First-principles data

| Formula | Space group | Case | Theory | Remark | Formation energy E_f [eV] |
|---|---|---|---|---|---|
| Hf2Pt9Ga | P4/mmm | neutral Ga-on-Pt antisite (site 2 of 4), 24-atom cell, from the pure elements | GGA-PBEsol | - | 1.05 |
| triclinic PtBr₂I₂ | P-1, #2 | neutral iodine antisite on the bromine site (site 1 of 2), 30-atom cell, chemical potentials of the pure elements | rVV10 | - | 0.11 |
| cubic Nb₃Co | Pm-3n, #223 | neutral niobium antisite on the cobalt site, 32-site supercell, μ_Nb at the Nb-rich limit | r²SCAN | - | 0.63 |
| monoclinic Al₂TaNbO₈ | C2, #5 | neutral tantalum antisite on the aluminum site (site 2 of 2), 24-atom cell, chemical potentials of the pure elements | r²SCAN | doubtful | 3.13 |
| cubic NaTl₂AlF₆ | Fm-3m, #225 | neutral thallium antisite on the aluminum site, 40-atom cell, chemical potentials of the pure elements | PET-OMat-S (machine-learned potential) | - | 7.67 |
| Pb2SnSe2Te | P-3m1 | neutral Se vacancy, 24-atom cell, from the pure elements | r²SCAN | - | 2.40 |
| Ga3Al3P4As2 | Cm | neutral Al vacancy (next to 4 P), 36-atom cell, from the pure elements | HSE | doubtful: it includes the strain energy of another functional's geometry | 5.71 |
| orthorhombic VRuCoPt | Pmmm, #47 | neutral missing platinum atom, 32-atom cell, chemical potentials of the pure elements | r2SCAN+SOC | doubtful: it includes the strain energy of another functional's geometry | 3.52 |
| monoclinic CsSc₃Cu₂Te₆ | C2/m, #12 | neutral missing scandium atom (6-fold site), 36-atom cell, chemical potentials of the pure elements | MACE-MPA-0 (machine-learned potential) | - | 3.92 |
| orthorhombic Ti₄O | Pmmm, #47 | neutral missing oxygen atom (site 1 of 3), 30-site supercell, μ_Ti at the Ti-rich limit | PET-OMat-S (machine-learned potential) | - | 0.03 |
| trigonal CuAl₅ | P-3m1, #164 | neutral oxygen interstitial, 24-site supercell, μ_Cu at the Cu-rich limit | LDA | doubtful: it includes the strain energy of another functional's geometry | -4.32 |
| hexagonal Zr₆Al₂P | P-62m, #189 | neutral zirconium self-interstitial, 27-atom cell, chemical potentials of the pure elements | PET-OMat-S (machine-learned potential) | - | 2.07 |
| hexagonal Hf₂AsP | P6₃/mmc, #194 | neutral missing arsenic atom, 32-atom cell, chemical potentials of the pure elements | HSE | doubtful: it includes the strain energy of another functional's geometry | 4.07 |
| monoclinic InGa₃Al₂As₆ | Pm, #6 | neutral missing arsenic atom (site 2 of 6), 48-atom cell, chemical potentials of the pure elements | LDA | doubtful: it includes the strain energy of another functional's geometry | 3.98 |
| trigonal In₅AlN₄As₂ | P3m1, #156 | neutral missing arsenic atom (next to 4 In), 36-atom cell, chemical potentials of the pure elements | WC | doubtful: it includes the strain energy of another functional's geometry | -1.23 |
| hexagonal YIr₆Ge₃Si | P-6m2, #187 | neutral iridium self-interstitial, 33-atom cell, chemical potentials of the pure elements | HSE | doubtful: it includes the strain energy of another functional's geometry | 4.00 |
| cubic Sc₄Os₇Ge₆ | Im-3m, #229 | neutral missing scandium atom, 34-atom cell, chemical potentials of the pure elements | BEEF-vdW | doubtful: it includes the strain energy of another functional's geometry | 3.97 |
| tetragonal NaTaN₂ | I-42d, #122 | neutral missing nitrogen atom, 32-atom cell, chemical potentials of the pure elements | MACE-MPA-0 (machine-learned potential) | - | 3.30 |
| hexagonal Ti₄SbN₂S | P-6m2, #187 | neutral missing nitrogen atom, 32-atom cell, chemical potentials of the pure elements | HSE | doubtful: it includes the strain energy of another functional's geometry | 4.12 |
| monoclinic Sc₃In₂AlN₆ | P2/m, #10 | neutral missing nitrogen atom (next to 2 In and 4 Sc), 24-atom cell, chemical potentials of the pure elements | GGA-PBEsol | - | 2.43 |
| orthorhombic Hf₂SnGeO₈ | Pmmm, #47 | neutral missing oxygen atom (site 1 of 6), 24-atom cell, chemical potentials of the pure elements | LDA | doubtful: it includes the strain energy of another functional's geometry | 4.65 |
| monoclinic Sb₃AsTe₃ | C2/m, #12 | neutral lithium interstitial, 42-atom cell, chemical potentials of the pure elements | PET-OMAD-S (machine-learned potential) | doubtful: it includes the strain energy of another functional's geometry | -1.03 |
| monoclinic Sn₂Ge₃S₂Se₃ | Cm, #8 | neutral missing tin atom (next to 2 S and 4 Se), 50-atom cell, chemical potentials of the pure elements | GGA-PBEsol | doubtful | 0.46 |
| tetragonal KBa₃Nb₄O₁₂ | P4/mmm, #123 | neutral niobium self-interstitial, 40-atom cell, chemical potentials of the pure elements | SG4 | doubtful: it includes the strain energy of another functional's geometry | 6.22 |
| monoclinic IrPt₂S₆ | C2/m, #12 | neutral missing sulfur atom (next to 3 Pt), 27-atom cell, chemical potentials of the pure elements | rVV10 | - | 1.69 |
| orthorhombic Mg₆Ir | Cmcm, #63 | neutral missing iridium atom, 42-site supercell, μ_Ir at the Ir-rich limit | HSE | doubtful: it includes the strain energy of another functional's geometry | 2.06 |
| Sr3Gd4O9 | R3 | neutral O vacancy (site 1 of 3), 32-atom cell, from the pure elements | r²SCAN | doubtful: it includes the strain energy of another functional's geometry | 6.53 |
| tetragonal Pd₅BiAs | P4/mmm, #123 | neutral bismuth antisite on the palladium site (11-fold site), 28-atom cell, chemical potentials of the pure elements | SevenNet-0 (machine-learned potential) | - | 1.52 |
| tetragonal La₂GaAl₇ | P-4m2, #115 | neutral missing aluminum atom (site 2 of 5), 30-atom cell, chemical potentials of the pure elements | PET-MAD-S 1.6 (machine-learned potential) | - | 0.87 |
| tetragonal CrIr₂Rh | I-4m2, #119 | neutral missing iridium atom (site 1 of 2), 32-atom cell, chemical potentials of the pure elements | SCAN+rVV10 | doubtful: it includes the strain energy of another functional's geometry | 2.78 |
| ZrIrAs | Imm2 | neutral Zr-on-As antisite, 24-atom cell, from the pure elements | vdW-DF-cx | doubtful: it includes the strain energy of another functional's geometry | 0.62 |
| triclinic In₄GaP₂As₃ | P1, #1 | neutral missing phosphorus atom (next to 1 Ga and 3 In), 30-atom cell, chemical potentials of the pure elements | HSE | doubtful: it includes the strain energy of another functional's geometry | 3.13 |